Simulation summary

DFT-HSE06 predicts that Fe3As2 [P-3m1] (on the lattice of Ru3As2) (remark: doubtful; without LO-TO splitting) has a highest Γ-point phonon frequency of 273 cm⁻¹.
DFT-HSE06 predicts that Ba6S5Te [C2/m] (remark: without LO-TO splitting) has a highest Γ-point phonon frequency of 218 cm⁻¹.